Calculated properties

At the DFT (PBEsol) level, trigonal ordered WAl$_{0.5}$In$_{0.5}$O$_4$ [P$\bar{3}$m1] (remark: doubtful: the cell and its end members may not have kept one structure) shows a mixing enthalpy with respect to P$\bar{3}$m1 WInO$_4$ and P$\bar{3}$m1 WAlO$_4$ of 193.5 meV per atom.